Computed values

Crystal; System; Theory; Remark; Result
zinc-blende GaSb; point defect V_{Ga}, lowest-energy structure taken separately for each charge; DFT-r2SCAN; not checked against measurements; "lowest principal elastic dipole moment at charge -2 and E_F = E_v (positive sign: defect expands the lattice) -11.8 eV; middle eigenvalue of the elastic dipole tensor, charge state -2, E_F at the valence band maximum (positive for lattice expansion) -5.2 eV; largest elastic dipole eigenvalue at charge -2, Fermi energy at the valence-band maximum (positive if the lattice expands) -5.2 eV"
zinc-blende SiC; point defect Sᵢ, ground-state configuration along the migration path; DFT-PBEsol; not checked against measurements; "lowest principal elastic dipole moment at charge +2 and E_F = E_v (positive sign: defect expands the lattice) 19.1 eV; middle eigenvalue of the elastic dipole tensor, charge state +2, E_F at the valence band maximum (positive for lattice expansion) 22.8 eV; largest elastic dipole eigenvalue at charge +2, Fermi energy at the valence-band maximum (positive if the lattice expands) 42.6 eV"
β-Si₃N₄; C_{N}-Ge_{Si} associate, lowest-energy structure taken separately for each charge; DD-r2SCAN; "the supercell may bias an open shell's anisotropy; not checked against measurements"; "lowest principal elastic dipole moment at charge 0 (positive sign: defect expands the lattice) 7.9 eV; median of the three elastic dipole tensor eigenvalues for the defect with charge 0 (positive when the crystal tends to expand) 14.7 eV; largest principal value of the elastic dipole tensor in charge state 0 (positive for lattice expansion) 16.1 eV"
rutile SnO₂; point defect S_{O}, lowest-energy structure taken separately for each charge; DFT-HSE06; not checked against measurements; "lowest principal elastic dipole moment at charge 0 (positive sign: defect expands the lattice) 5.2 eV; median of the three elastic dipole tensor eigenvalues for the defect with charge 0 (positive when the crystal tends to expand) 18.0 eV; largest principal value of the elastic dipole tensor in charge state 0 (positive for lattice expansion) 27.7 eV"